Formula, Space group, Case, Theory, Minimum optical phonon frequency ω_min at the Γ point (imaginary modes negative) [1/cm]
tetragonal NiTi2, "I4/mmm, #139", -, DFT-LDA, 180.3
hexagonal ZnBaGe, "P6_3/mmc, #194", +1.6% biaxial strain in the (0001) plane, r2SCAN meta-GGA, 65.13
monoclinic BiMg2Sr4AsSb2, "Pm, #6", on the lattice of Ba4Mg2BiAsSb2, HSE06 hybrid DFT, 30.92
Ni3Co2Cu, P-3m1, -, r2SCAN meta-GGA, 135.7